Tl3SbTeS2 [Cm], (110) facet; r2SCAN+rVV10; E_vac − E_VBM (semilocal DFT) 4.43 eV; electron affinity at the semilocal level 3.57 eV
SnGe2S3 [Pnma], (100) facet, against: TiO2; r2SCAN+rVV10; E_vac − E_VBM (semilocal DFT) 4.64 eV; electron affinity at the semilocal level 3.69 eV
FrLiAl4Sb2Te4 [I-4m2], (001) surface; r2SCAN+rVV10; E_vac − E_VBM (semilocal DFT) 1.74 eV; electron affinity at the semilocal level 0.35 eV
Hf2Ca3O7 [Cmc21], (100) facet; r2SCAN; E_vac − E_VBM (semilocal DFT) 4.96 eV; electron affinity at the semilocal level -0.08 eV
RbInW2O8 [C2/c], (010) surface; r2SCAN; E_vac − E_VBM (semilocal DFT) 7.36 eV; electron affinity at the semilocal level 3.76 eV
WTi4O11 [P21/m], (100) facet; r2SCAN+rVV10; E_vac − E_VBM (semilocal DFT) 9.11 eV; electron affinity at the semilocal level 7.27 eV
BiNd6LaO12 [R-3], (0001) facet; r2SCAN+rVV10 (remark: about 0.7 eV more on a face of like energy; 4f levels left out); E_vac − E_VBM (semilocal DFT) 3.16 eV; electron affinity at the semilocal level -0.11 eV
Sc4In2O9 [P-3c1], (01-12) surface; r2SCAN; E_vac − E_VBM (semilocal DFT) 6.10 eV; electron affinity at the semilocal level 1.66 eV
GaOF [Pmmn], (100) facet, atoms: as cut; r2SCAN+rVV10; E_vac − E_VBM (semilocal DFT) 6.18 eV; electron affinity at the semilocal level 2.35 eV
CuLiKCsTe2 [P-4m2], (001) facet; r2SCAN+rVV10; E_vac − E_VBM (semilocal DFT) 1.35 eV; electron affinity at the semilocal level 0.10 eV
SbO5As [C2/c], (110) facet; r2SCAN+rVV10; E_vac − E_VBM (semilocal DFT) 10.64 eV; electron affinity at the semilocal level 7.71 eV
Ti4Ga2NaKO12 [P21/m], (001) facet; r2SCAN+rVV10; E_vac − E_VBM (semilocal DFT) 5.14 eV; electron affinity at the semilocal level 1.59 eV
Hf2ZrO6 [Pbcn], (010) surface, against: GaN; r2SCAN (remark: about 0.9 eV less on a face of like energy); E_vac − E_VBM (semilocal DFT) 7.58 eV; electron affinity at the semilocal level 2.49 eV
Sc2ON2H2 [P-3m1], (0001) facet; r2SCAN+rVV10; E_vac − E_VBM (semilocal DFT) 4.91 eV; electron affinity at the semilocal level 1.82 eV
BiTa6O10(AsO4)5 [P-4], (001) surface; r2SCAN+rVV10; E_vac − E_VBM (semilocal DFT) 9.87 eV; electron affinity at the semilocal level 7.91 eV
Li2N2H7As [P1], (001) facet; r2SCAN+rVV10 (remark: from the mean of two unlike faces); E_vac − E_VBM (semilocal DFT) 3.12 eV; electron affinity at the semilocal level 0.73 eV
Ac4Ga2PN5 [C2/c], (10-1) surface; r2SCAN+rVV10; E_vac − E_VBM (semilocal DFT) 3.22 eV; electron affinity at the semilocal level 1.87 eV
BaBON [R-3c], (11-20) surface; r2SCAN (remark: the crystal distorts in a learned potential); E_vac − E_VBM (semilocal DFT) 1.77 eV; electron affinity at the semilocal level -1.40 eV
Ca2GaTaO6 [P21/c], (001) surface, against: GaN; r2SCAN (remark: from the mean of two faces 2.0 eV apart; about 1.8 eV more on a face of like energy); E_vac − E_VBM (semilocal DFT) 5.96 eV; electron affinity at the semilocal level 1.00 eV
PbSn3O8 [Cmmm], (010) surface; r2SCAN+rVV10; E_vac − E_VBM (semilocal DFT) 7.99 eV; electron affinity at the semilocal level 7.07 eV
Sr8K2Te9 [R-3m], (0001) facet; r2SCAN+rVV10; E_vac − E_VBM (semilocal DFT) 1.46 eV; electron affinity at the semilocal level -0.65 eV
AcLaN2 [Pc], (010) facet; r2SCAN+rVV10; E_vac − E_VBM (semilocal DFT) 2.27 eV; electron affinity at the semilocal level 1.61 eV
Na6Mg(SO4)4 [C2], (001) surface; r2SCAN+rVV10 (remark: from the mean of two faces 0.8 eV apart; the crystal distorts in a learned potential); E_vac − E_VBM (semilocal DFT) 7.91 eV; electron affinity at the semilocal level 1.79 eV
MgNa3P2O6N [C2221], (001) facet; r2SCAN+rVV10 (remark: the crystal distorts in a learned potential); E_vac − E_VBM (semilocal DFT) 5.11 eV; electron affinity at the semilocal level 0.57 eV